First-principles data

## scandium and molybdenum co-doped HfO₂, monoclinic P21/c polymorph, 6.25% and 3.12% of cation sites respectively, unstressed, disorder represented by a single Hf₂₉Sc₂MoO₆₄ quasirandom cell
PBEsol results
remark: not checked against measurements
energy difference from the polar Pca2_1 phase, E − E(Pca2_1): -59.5 meV per formula unit

## TiSi2 in Cmcm, Ge on Si's site, the lowest of the inequivalent sites
PBEsol on r2SCAN geometries results
remark: not checked against measurements
heat of solution of germanium (references: bulk Ge and bulk Si): 0.33 eV

## amorphous indium-gallium oxide (1:5 In:Ga), Ga atom (bonded to 4 O; 2.93 Å from the defect) at interstitial H (charge +1; as a hydroxyl; nearest metals Ga at 2.5 Å, In at 2.6 Å, Ga at 2.6 Å, In at 2.6 Å and Ga at 2.7 Å)
r2SCAN results
remark: not checked against measurements; a learned potential made the glass; without the cell's charged background, about 0.2 eV higher per unit of positive charge; with the core hole its sign may differ
Ga 1s XPS binding energy shift (initial-state approximation) referenced to the mean of all Ga sites in the defect-free film: 0.54 eV
initial-state Ga 1s core-level shift (CLS) from the same atom's binding energy in the pristine structure: 0.06 eV

## GaP (gallium phosphide) in No. 216, interstitial Li at the Ga core of the Lomer edge dislocation, Burgers vector 1/2⟨110⟩, line along ⟨110⟩, glide plane (001), core structure: 5/7 ring, one defect per 15.4 Å of line
HSE06 on r2SCAN geometries results
remark: the same calculation in r2SCAN missed its lab check in Si; includes the potential of a charged line, which depends on the cell; the crystal between the cell's cores is strongly sheared
binding energy to the dislocation in charge state +1 (positive = attractive): 0.81 eV

## clean α-Al₂O₃(0001) surface, ordered monolayer of the phosphonic acid C7H9O3P (R-PO(OH)2 → RPO3H* + H*, R = benzyl, H* on a surface anion), packing density 2.56 molecules/nm², 1 per supercell
BEEF-vdW on rev-vdW-DF2 geometries results
remark: this kind of calculation missed its lab check; such changes were mostly too negative; protons moved, so the layer isn't quite the equation's product; includes a rearrangement of the surface
ΔΦ (vacuum level shift, no band bending): -0.10 eV

## nonpolar o-phase (Pbcn) Hf₀.₅Zr₀.₅O₂ (101) film with 8 layers of metal ions and vacuum on both sides, hkl relative to a 4.9 Å × 5.7 Å × 5.2 Å cell, alternating Hf and Zr cation planes, each surface covered with 2 H₂O per 41 Å² cell
LDA on r2SCAN+rVV10 geometries results
remark: not checked against measurements; it may have no barrier to the lower form; only metastable
energy with respect to the bulk monoclinic (P21/c) phase and isolated H₂O at 0 K: 248.0 meV per cation

## amorphous indium-zinc oxide (1:5 In:Zn), Zn atom (bonded to 5 O; to 4 O without the defect; 3.71 Å from the defect) at an O vacancy (charge 0; the missing O was bonded to 1 In and 3 Zn; nearest metals In at 2.1 Å, Zn at 2.2 Å, Zn at 2.5 Å, Zn at 2.7 Å and Zn at 3.1 Å)
HSE06 on r2SCAN geometries results
remark: such values missed their lab check; a learned potential made the glass; it may ionize in a larger cell
QCC C_Q for Zn-67: -25.5 MHz

## GaAs (space group F-43m) doped with Ca to 1.4×10²¹ cm⁻³ (6.25% substitution of Ga), neutral dopants in a periodic supercell, undoped r2SCAN lattice parameters, without SOC
LAK on r2SCAN geometries results
remark: the same calculation in HSE06 missed its lab check; the mass is rough, as the band is strongly mixed
optical m* for p-type carriers: 0.731 m₀
ħω_p: 1.61 eV

## 4H-silicon carbide in No. 186, As(Si)–Mg(Si), charge-state-specific ground-state geometry
DD-r2SCAN results
remark: not checked against measurements
lowest principal value of the defect elastic dipole, q = -1, Fermi energy at the valence-band maximum (expansion positive): 12.8 eV
middle principal elastic dipole moment at charge -1, Fermi level at VBM (sign convention: positive expands the crystal): 13.3 eV
largest elastic dipole eigenvalue at charge -1, Fermi energy at the valence-band maximum (positive if the lattice expands): 15.3 eV

## polar orthorhombic hafnium oxide in No. 29, Y(Hf)–Vac(O), charge-state-specific ground-state geometry
r2SCAN results
remark: not checked against measurements
relaxation volume in charge state -1 with the Fermi level at the valence band maximum: 4.9 Å³
V_rel (q = -1, EF = CBM): 3.2 Å³
formation energy shift per percent of tensile biaxial (001) strain, q = -1, at EF = EV: -104 meV/%
formation energy change per unit tensile strain under [100] uniaxial stress, q = -1, EF at the valence band maximum: -4 meV/%

## α-cristobalite SiO₂(101) surface with 4.9 single silanol groups per nm², band of the Hf-N stretch of N bonded to two C and Hf (mixed with the skeletal bend at N bonded to two C and Hf; the lower in wavenumber of 2 such; one mode per cell) at the reacting site before the step O-Hf(C5H5)(NMe2)2* → O-HfH(C5H5)(NMe2)* + MeN=CH2 (earlier: HfCp(NMe2)3 binds at O-H and loses NMe2 as HNMe2), 1.6 nm² per periodic cell
rev-vdW-DF2 results
d_avg of the bonds involved in the stretching mode: 2.122 Å

## the reaction Si2H6* → 2 SiH3* on Si-terminated CoSi2(111) precovered with 2.7 Me-amd per nm², 1.49 nm² cell, Me-amd: N,N'-dimethylacetamidinate
rev-vdW-DF2 results
remark: this method missed its lab check on clean surfaces' barriers; the layer has a lower arrangement that the search missed; the layer rearranges into a lower form than its reference; no saddle, and the path may rise further
proposed-path E_max relative to infinitely separated product adsorbates: 2.64 eV

## InAlP₂ in No. 115, Be(In) defect
r2SCAN results
shortest Be–P separation, defect charge -1: 2.25 Å
off-center displacement of Be (charge state -1): 0.01 Å

## the aqueous cleavage of the Si-O bond of Si(CH3)3-OH (a cluster model of a low-k organosilicate) by water (helped by H3PO4), 3 further explicit waters, etchant at 1 mol/L, associative path
ωB97M-V/C-PCM//B3LYP-D4 results
remark: this method missed its lab check; the change with temperature is unreliable
log10(k_Eyring/s⁻¹) per bond at 80 °C with 1 mol/L etchant: -1.2
log10(k_Eyring/s⁻¹) per bond at 160 °C with 1 mol/L etchant: -0.3

## V_O filled by one H in amorphous In-Sn-O, In:Sn = 5:1
HSE06 results
remark: a learned potential made the glass; not checked against measurements; in r2SCAN it would probably ionise first at some sites
site-to-site spread (SD) of the lowest single-jump barrier, metal-site H to OH, q = +1: 0.42 eV

## amorphous As2Se3, one CO molecule, at one cell's lowest site, centred 3.26 Å from the nearest atom of the undisturbed glass, closest contact O to Se 3.35 Å
PBE0-D3(BJ) on r2SCAN+rVV10 geometries results
remark: not checked against measurements; a learned potential made the glass
binding energy of the dissolved species in the host (free gas as zero, negative if bound): -0.27 eV